Calculated properties

18H-SiC (space group P3m1)
functional: r²SCAN
in-plane electron effective mass m*ab: 0.35 mₑ
lab value: SiC (6H, P63mc): electron mass = 0.42 m_e (in the basal plane)

LaUSe4 (lanthanum uranium selenide) (space group C2/m)
functional: r2SCAN+rVV10 shifted to the HSE06 gap
n(0): 2.75
high-frequency dielectric constant: 7.58
index of refraction n for 589 nm light: 3.44
optical anisotropy Δn in the long-wavelength limit: 0.305
birefringence Δn at 589 nm: 0.616
E_onset (direct absorption, α = 1/μm): 1.82 eV

Cs2IrF6 (space group P-3m1)
functional: r²SCAN
site-averaged Ir spin moment (incl. induced contributions): 1 μ_B

NaAg2PS4 (space group I-42m)
functional: r2SCAN shifted to the HSE06 gap
n(0): 2.29
high-frequency dielectric constant: 5.26
index of refraction n for 589 nm light: 2.42
optical anisotropy Δn in the long-wavelength limit: 0.019
birefringence Δn at 589 nm: 0.006
Abbe number (νd): 13